alpha-CdIn2Se4, neutral oxygen interstitial defect, 28-atom supercell by r²SCAN => theoretical largest energy gap near the Fermi level 1.219 eV, theoretical E_LUMO − E_HOMO 1.219 eV; vs experiment: undoped CdIn2Se4 (α, P-42m): band gap 1.55 eV (indirect, photoconductivity)